DFT results

[LC-ωPBE] O vacancy near the interface of SiO₂ on the polar faces of 4H-SiC, 5.2 Å into the amorphous SiO2 from interface 1, the Si face, (0001), of 4H-SiC against SiO2, total charge 0, reaction: Si-Si + a free H atom → Si• + H-Si, or a bridge of H (remark: one path at one site in one model; more than one step, with one saddle converged; not checked against measurements): E_TS − E(neutral site) − E(free H atom) = 0.15 eV